Simulation summary

At the HISS level, a regular O atom (as a self-trapping site) near the interface of SiO2 on the polar faces of 4H-SiC (0.9 Å into the amorphous SiO2 from interface 1, the Si face, (0001), of 4H-SiC against SiO2, at a site bonded to 2 Si, Fermi level at the VBM of 4H-SiC) (remark: one site in one model; not checked against measurements) shows a formation energy from the neutral site as built (charge 0) of 0.00 eV.

At the DFT-r2SCAN level, a regular Hf atom (as a self-trapping site) near the interface of HfO2/SiO2 on Si(110) (1.8 Å into the amorphous HfO2 from interface 3, the second interface of SiO2 with HfO2, at a site bonded to 5 O, Fermi level at the VBM of Si) (remark: one site in one model; not checked against measurements) shows a formation energy from the neutral site as built (charge 0) of 0.00 eV.

At the DFT-r2SCAN level, a regular germanium-germanium bond near the interface of GeO$_2$ with (001) germanium (structural model 2) (0.3 Å into the Ge from interface 1, at a site bonded to 3 Ge + 1 O, Fermi level at the VBM of Ge) (remark: one site in one model; not checked against measurements) shows a formation energy from the neutral site as built (charge +2) of 2.11 eV and a formation energy from the neutral site as built (charge 0) of 0.00 eV.

At the HISS level, a regular O atom (as a self-trapping site) near the interface of amorphous Al2O3 on amorphous InGaZn4O7 (1.8 Å into the amorphous Al2O3 from interface 1, at a site bonded to 2 Al, Fermi level at the VBM of amorphous InGaZn4O7) (remark: one site in one model; not checked against measurements) shows a formation energy from the neutral site as built (charge 0) of 0.00 eV.